DFT results

Task: estimate the AM05+SOC result for Au1 Sb1 Sn1 (space group F-43m).
Answer: Fermi velocity averaged over the Fermi surface 6.475 10⁵ m/s

Q: What does TM give for Pb1 S5 Sn4 (space group R-3m)?
A: The V/N is 24 Å^3/atom.

Q: What does SevenNet-l3i5 (machine-learned potential) give for Au3 Co1 In3 Ni3 (space group P3m1)?
A: The C<sub>44</sub> is 23.10 GPa, the Voigt-Reuss-Hill Poisson ratio ν<sub>VRH</sub> is 0.389, the aggregate compressional wave velocity V<sub>P</sub> is 3.532 km/s, the S-wave velocity of the polycrystalline material is 1.504 km/s and the Debye temperature (elastic) is 195.3 K.

Q: What does rVV10 give for Nb2 Ni1 Se6 (space group C2/m)?
A: The ΔE<sub>f</sub> is -0.6 eV/atom.